Computed values

According to LDA, B2AsN [P-4m2] (+1% biaxial strain in the (001) plane) has a volume of 9.4 Å³ per atom.
At the PET-OMat-S (machine-learned potential) level, InSi<sub>3</sub>C<sub>3</sub>N [Pm, #6] shows a volume of 11.6 Å³ per atom.
At the r2SCAN level, LaZr<sub>5</sub>Al<sub>4</sub> intermetallic [P4/mmm, #123] shows a volume of 20.9 Å³ per atom.
According to optPBE-vdW, V<sub>2</sub>Hf<sub>2</sub>CN<sub>3</sub> [Cmmm, #65] has a volume of 10.7 Å³ per atom.